[HSE] Ca₂Sr₃As₃ [P6₃/mcm]: computed band-gap energy = 0.0 eV
[r²SCAN] Ni₅Ta [Cmmm]: E_form = -0.2 eV atom⁻¹